At the r²SCAN+D3(BJ) level, La₂SiBr₂ (P3̄m1) (remark: without LO-TO splitting) shows a highest phonon wavenumber at q = 0 (without LO–TO splitting) of 285 cm⁻¹.
At the PET-MAD-S 1.6 (machine-learned potential) level, Pb₅GeSn₄ (R3m) (remark: without LO-TO splitting) shows a highest phonon wavenumber at q = 0 (without LO–TO splitting) of 176 cm⁻¹.